DFT results

| compound | symmetry | theory | γ_surf [J m⁻²] |
|---|---|---|---|
| Nd3GaO6(021) slab | Cmc21, No. 36 | r2SCAN | 1.3 |